Simulation summary

Calculations on tetragonal NaMnAs [#129] with r2SCAN+rVV10 yield a mass per unit volume of 4.20 g/cm^3, an E_compound − E_competing phases of -168 meV per atom and an E_coh per atom of 3.22 eV/atom. When it is measured, the density is 4.09 g/cm³ (Cu2Sb type, measured density).
Calculations on monoclinic Rb2AgFeCl6 [#12] with r2SCAN+rVV10 yield a mass per unit volume of 3.57 g/cm^3, an E_compound − E_competing phases of -25 meV per atom and an E_coh per atom of 3.35 eV/atom.